Computed values

Crystal; Symmetry; Case; Theory; Average DOS within approximately ±0.4 eV of the Fermi level [states/eV per atom]
AlAg5; Pmmn; v_Ag^× (site 2 of 3), 24-atom supercell; optPBE-vdW; 0.303
PdAu4In2; Cmmm; Cd substituting for In, 1 in 8; r²SCAN; 0.345